{"formula": "PtCo₂NiIrAl₅", "sg": "Cm", "xc": "GGA-PBEsol", "net magnetic moment [μB/atom]": 0.09}
{"formula": "(010) V₂IrTe₆ surface", "sg": "C2/m", "case": "7.9-Å-thick slab", "xc": "MACE-MPA-0 (machine-learned potential)", "surface energy [J/m2]": 0.56}
{"formula": "Cs₂RbAlCl₆", "sg": "Fm-3m", "case": "neutral interstitial Cl, calculated in a cell of 30 atoms", "xc": "DFT-LDA", "net spin moment of the cell [μB]": 1, "largest spin moment on one atom [μB]": 0.531}
{"formula": "molybdic anhydride-II", "case": "substitutional Te impurity at the Mo site, 1 of 8 replaced", "xc": "DFT-LDA", "remark": "doubtful: it includes the strain energy of another functional's geometry", "substitution energy [eV]": 5.45}
{"formula": "YRh₂As₂", "sg": "P4/nmm", "case": "neutral interstitial Rh, 30-atom cell, chemical potentials of the pure elements", "xc": "PET-OMAD-S (machine-learned potential)", "formation energy [eV]": 1.47}
{"formula": "Ru2AlP", "sg": "Cmcm", "case": "(100) surface, 6.1 Å film", "xc": "GGA-PBEsol", "surface energy [J/m2]": 2.26}
{"formula": "Ca12Sn2SiGeO4", "sg": "Pmm2", "xc": "GAM", "remark": "doubtful: it includes the strain energy of another functional's geometry", "energy of mixing from Ca6SnGeO2 and Ca6SnSiO2 in the Pmma structure [meV/atom]": 0.305}
{"formula": "La₂Rh₃CuAl₄", "sg": "P-4m2", "xc": "GGA-PBEsol", "density of states within about 0.4 eV of the Fermi level [states/eV per atom]": 0.731}
{"formula": "SnGe₅", "sg": "Pmm2", "case": "substitutional Sb impurity at the Ge site (site 4 of 7), 1 of 20 replaced", "xc": "r²SCAN", "lattice constant a [Å]": 4.179, "lattice constant b [Å]": 12.49, "lattice constant c [Å]": 5.882, "mean distance from the doped site to its 4 nearest neighbours [Å]": 2.666, "change in volume per atom [%]": 3.273}
{"formula": "(001) Sr₅O₄ surface", "sg": "I4/m", "case": "10.4-Å-thick slab", "xc": "HSE", "electron affinity [eV]": 1.62}
{"formula": "CaAg2In5", "sg": "Immm", "case": "Zn substituting for Ag, 1 in 6", "xc": "PET-MAD-S 1.6 (machine-learned potential)", "substitution energy [eV]": 0.12}
{"formula": "ZnSiP₂ (zinc silicon diphosphide)", "sg": "C2", "xc": "HSE", "hole mass (harmonic mean over directions) [m_e]": 0.299, "shear modulus (Hill average) [GPa]": 57.28, "Young's modulus (Hill average) [GPa]": 142.6, "Poisson's ratio (Hill average)": 0.244, "longitudinal speed of sound in a polycrystal [km/s]": 7.068, "transverse speed of sound in a polycrystal [km/s]": 4.111, "experimental value": "ZnSiP2 (I-42d): hole mass = 0.4 m_e"}